Calculated properties

Q: What does HSE06 give for LaAg<sub>2</sub>Al<sub>2</sub> (space group #139) (-1.5% biaxial strain in the (110) plane)?
A: The lowest q = 0 optical phonon frequency ν<sub>opt</sub> (minus sign if imaginary) is 53.93 cm-1.

Task: estimate the PBEsol result for Tl<sub>3</sub>InP<sub>2</sub>Sb<sub>2</sub> (space group #5).
Answer: lowest q = 0 optical phonon frequency ν<sub>opt</sub> (minus sign if imaginary) 27.36 cm-1

Task: estimate the non-SCC DFTB (tight binding) result for 15R-carborundum (space group #160) (-0.8% uniaxial strain along [11-20]).
Answer: lowest q = 0 optical phonon frequency ν<sub>opt</sub> (minus sign if imaginary) 172.6 cm-1

Q: What does optB88-vdW give for RbAg<sub>2</sub>CuS<sub>2</sub> (space group #139) (on the lattice of RbNa2CuS2)?
A: The lowest q = 0 optical phonon frequency ν<sub>opt</sub> (minus sign if imaginary) is -49.81 cm-1.